DFT results

When Ca3N6UY2 in C2/m, monoclinic is calculated with r2SCAN shifted to the HSE06 gap, the refractive index at 589 nm normal to the ab plane is 2.59, the refractive index along the b axis at 589 nm is 2.72 and the refractive index at 589 nm for light polarized along a is 2.73.